At the HSE06 on r2SCAN+rVV10 geometries level, a free-standing (101) film of 4 cation layers cut from polar orthorhombic (Pca21) ZrO2 (polar axis c, 1×2 cell, with 1 × (O²⁻ added on the positive face and O²⁻ taken off on the negative face) per 74 Å² cell) (remark: not checked against measurements; the bare film is only metastable; it may have no barrier to the lower form; only metastable) shows a per-pair energy of adding charges to the surfaces of the bare film (negative means energetically favourable) of -0.314 eV and a Δ(E_vac − E_VBM) relative to the bare film (bulk VBM, mean of the two faces) of 0.54 eV. At the LDA on r2SCAN+rVV10 geometries level, a polar o-phase (Pca21) HfO₂ (100) film with 6 layers of metal ions and vacuum on both sides (polar axis: c, adsorbed HCl: 1 per face, cell area: 25 Å²) (remark: not checked against measurements; the bare film is only metastable) shows an adsorption energy per HCl relative to the bare film (negative if favorable) of -2.133 eV. According to r2SCAN+rVV10, a polar o-phase (Pca21) Hf₀.₅Zr₀.₅O₂ (010) film with 6 layers of metal ions and vacuum on both sides (polar axis c, alternate Hf and Zr planes, termination 1 × (3 O → 2 N) on each side per 27 Å² cell) (remark: not checked against measurements; the bare film is only metastable) has a reaction energy ΔE of the bare slab with NH₃, giving off H₂O, per 3 O removed and 2 N incorporated (ΔE < 0 favourable) of 5.133 eV and a Δ(E_vac − E_VBM) relative to the bare film (bulk VBM, mean of the two faces) of -0.99 eV.